{"compound": "clean W(110)", "system": "surface W atom (bonded to H and 10 W, and to C and Si of the adsorbate; 0.1 Å above the adsorbate-free surface's top heavy atom; one of 2 alike) beside the adsorbed product of the step SiMe3(NMe2) → SiMe3* + NMe2*, θ = 0.88 nm⁻²", "method": "PBEsol ΔSCF on r²SCAN+rVV10 geometries", "remark": "its lab check passed, but had no case like this; the product may have lower forms", "W 4f7/2 BE (vs. EF, one-point calibration to experiment) [eV]": 31.33, "W 4f7/2 core-level shift with respect to the substrate line [eV]": -0.06}